formula  space group  system  method  remark  result
Heusler Cu₂HfAl  Fm3̄m  -  r2SCAN with spin–orbit coupling  not checked against measurements  squared free-carrier (Drude) plasma energy 33.8 eV²
H-terminated Si(100)-(2×1) (initially one H per dimer atom) with 0.8 H atoms per nm² replaced by Br  -  recoil ejection of Br from the surface, 4.922 eV primary knock-on atom Br in the topmost position, 1 Br–Si bond to the slab, directed along the normal toward vacuum, 1.18 nm² cell, 0 K, one simulation  r2SCAN molecular dynamics  -  kinetic energy of Br along the surface normal at t = 16.19 fs 4.12 eV; kinetic energy of Br along the surface normal at t = 33.79 fs 3.00 eV; kinetic energy of Br along the surface normal at t = 53.59 fs 2.03 eV; kinetic energy of Br along the surface normal at t = 77.79 fs 1.25 eV; kinetic energy of Br along the surface normal at t = 110.79 fs 0.81 eV
amorphous InGaZnO4 (cooled at 3 K/ps)  -  In atom (neighbours O at 2.09, 2.09, 2.13, 2.14 and 2.21 Å; nearest metal Ga at 3.04 Å; 5.07 Å from the defect) at an O vacancy (charge +1; the missing O was bonded to 3 In and 1 Zn; nearest metals In at 2.1 Å, Zn at 2.2 Å, In at 2.6 Å, In at 3.1 Å and In at 3.3 Å)  HSE06 on r2SCAN geometries  not checked against measurements; a learned potential made the glass; it may ionize in a larger cell; this method's Ga and In couplings were 30 to 70% too small in two measured radicals; the isotropic part lacks core polarization; this form is never the stable one in HSE06  isotropic part of the ¹¹⁵In hyperfine tensor 296 MHz; principal ¹¹⁵In hyperfine coupling constant of least magnitude 292 MHz; principal value of A(¹¹⁵In) with the second-largest magnitude 293 MHz; largest-magnitude eigenvalue of the In-115 hyperfine matrix 303 MHz
beta-Si₃N₄  -  Cr on the Si site, charge -2, spin 2, about Cs symmetry, nucleus: N with 2 Si at 1.65 to 1.66 Å and 1 Cr at 1.94 Å, 1.94 Å from the atom with the most spin  DD-PBE0 on HSE06 geometries  the sign means little, as η is near 1  ¹⁴N NQCC 1.40 MHz
HMe-amd adsorbed on Al/Ir-terminated IrAl(110)  -  HMe-amd: N,N'-dimethylacetamidine  detailed balance with unit sticking on rev-vdW-DF2  this method missed its lab check on binding energies  base-10 logarithm of the desorption rate constant in s⁻¹ at 200 °C 3.3; base-10 logarithm of the desorption rate constant in s⁻¹ at 300 °C 6.2; base-10 logarithm of the desorption rate constant in s⁻¹ at 400 °C 8.3
carbon replacing one host atom in the outermost plane of the molybdenum (100) surface  -  C displaced from the lattice site after relaxation  r2SCAN+rVV10 on rescaled rev-vdW-DF2 geometries  the same calculation in rev-vdW-DF2 missed its lab check on pure metals; metastable, as the impurity lies lower away from the site  substitutional incorporation energy (C supplied by gaseous CH₄ minus 2 H₂, displaced Mo going to crystalline Mo) 1.04 eV; energy of the impurity at this site relative to the same kind of site 4.6 Å deep (negative means more stable here) -3.13 eV
SnF₂(H₂O)₄²⁺ (aq)  -  octahedral, S = 0  ωB97M-V/SMD//B3LYP-D4 with no outer waters  -  partial charge on Sn from IAO population analysis 2.18 e; average IAO charge per F ligand -0.62 e; average IAO charge per water ligand 0.26 e; IAO charge on the most positive H 0.469 e
gaseous AlH(NEtMe2)  -  name: (ethyldimethylamine)hydridoaluminium  ωB97M-V without VV10//ωB97X-D3(BJ)  -  net dipole moment 4.90 D
N2 adsorbed on Rh(111) precovered with 7.9 NH per nm²  -  1.01 nm² cell  rev-vdW-DF2  -  net charge of the adsorbed species by Bader analysis -0.29 e; adsorption-induced work function shift Δφ 0.39 eV; highest harmonic vibrational frequency of the adsorbate 2083 cm^-1
HfCu₂P₂  P3̄m1  -  r2SCAN + Boltzmann transport with electron-phonon scattering  this method missed its lab check on Hall coefficients for a constant mean free path  ordinary Hall coefficient for B ∥ a and ωcτ ≪ 1 at 295 K (RH < 0 for electrons) -3.10 ×10⁻¹⁰ m³/C; low-field ordinary Hall coeff. (295 K, B ∥ c, n-type negative) 24.9 ×10⁻¹⁰ m³/C; orientationally averaged weak-field ordinary Hall coefficient at 295 K 6.24 ×10⁻¹⁰ m³/C; phonon-limited μH at 295 K (from directional averages) 25 cm² V⁻¹ s⁻¹
monoclinic HfO2  P21/c  Mo on Hf's site, net spin 1 μB at charge -3 and 0 μB at charge -4, in a metastable form at charge -3  DD-r2SCAN  one charge is never the lowest (negative U); such barriers missed their lab check, and real ones can be far lower  classical activation energy for electron capture at charge -3, from the CC diagram 0.10 eV; Marcus barrier height for electron trapping at the defect with charge -3 0.09 eV
Al₂Lu  Fd3̄m  jump of one host Lu atom into a neighboring Lu vacancy, jump vector (0.25, 0.25, 0.25) in fractional coordinates, jump length 3.34 Å  PBEsol + a wind-force scattering model  the same calculation in r2SCAN missed its lab check; its sign is often wrong in transition metals  electromigration wind-force coefficient K, Z*_wind × ρ, with j parallel to the jump vector (negative = force in the direction of electron flow) -285 μΩ-cm